{"formula": "CuPdV3", "sg": "I4mm, no. 107", "case": "+1.5% biaxial strain in the (001) plane", "xc": "vdW-DF2", "theoretical Eg [eV]": 0.00}